Calculated properties

compound, system, theory, remark, infrared intensity per cell for polarization perpendicular to the surface [km/mol]
"hydroxylated α-cristobalite SiO2(101) (single silanols, 4.9 OH/nm²)", "band of the O-H stretch of hydrogen-bonded OH bonded to Si (one mode per cell) at the reacting site before the step O-Ru(C5H5)* + H2O + H2O → O-Ru(OH)* + CpH + H2O (earlier: RuCp2 binds at O-H and loses Cp as CpH), 1.6 nm² cell", rev-vdW-DF2, not checked against measurements, 23